{"compound": "TiIrGeSi", "space_group": "P4mm", "method": "r²SCAN", "D_calc [g cm⁻³]": 9.808, "average nearest-neighbor distance ⟨dNN⟩ [Å]": 2.608, "cell length a [Å]": 2.901, "c-axis lattice parameter [Å]": 6.854, "average Ti-site bond length (13 nearest neighbors) [Å]": 2.819}
{"compound": "Cs2NaTa3O9", "space_group": "No. 164", "method": "HSE06", "V/N [A^3/atom]": 13.3}
{"compound": "TiCd2", "space_group": "No. 191", "method": "r²SCAN", "D_calc [g cm⁻³]": 7.641, "average nearest-neighbor distance ⟨dNN⟩ [Å]": 2.839, "cell length a [Å]": 4.759, "c-axis lattice parameter [Å]": 3.021, "average Cd-site bond length (11 nearest neighbors) [Å]": 3.009}
{"compound": "AlSiTe3", "space_group": "P-31m", "method": "rVV10", "remark": "without LO-TO splitting", "highest optical phonon frequency at Γ [1/cm]": 476}
{"compound": "Sr2Ca2SbBiO", "space_group": "I4mm", "system": "-2% uniaxial strain along [001]", "method": "MS-PBEl", "V/N [A^3/atom]": 28.9}
{"compound": "cubic double perovskite Ba2ScTaO6", "method": "PBEsol", "E_f [eV per atom]": -3.30}
{"compound": "CdHg4Se3Te2", "space_group": "No. 44", "system": "-0.8% biaxial strain in the (001) plane", "method": "r2SCAN+rVV10", "strain-induced change in total energy [meV/atom]": 0.462, "average in-plane normal stress (+ tensile, − compressive) [GPa]": -0.296}
{"compound": "In3BAs3Sb", "space_group": "No. 6", "method": "PET-MAD-S 1.6 (machine-learned potential)", "Debye temperature from elastic wave velocities [K]": 237.8}
{"compound": "BaIn5", "space_group": "P6/mmm", "method": "r²SCAN", "DOS near EF (about ±0.2 eV) [states/eV per atom]": 0.486, "free-carrier plasma energy averaged over all directions [eV]": 5.528, "ab-plane unscreened plasma frequency [eV]": 6.341, "ħω_p,c [eV]": 3.358, "⟨ρλ⟩ (orientational average) [10⁻¹⁶ Ω m²]": 13.85, "in-plane ρλ product [10⁻¹⁶ Ω m²]": 10.97}
{"compound": "Ti3Al5", "space_group": "No. 25", "system": "on the lattice of Cu3Al5", "method": "LDA", "DOS near EF (about ±0.2 eV) [states/eV per atom]": 0.853}
{"compound": "Pb4SnS3Te2", "space_group": "No. 44", "method": "LDA", "E_f [eV per atom]": -0.45}
{"compound": "NbMoCuAl5", "space_group": "No. 25", "method": "HSE06", "computed bandgap [eV]": 0.00}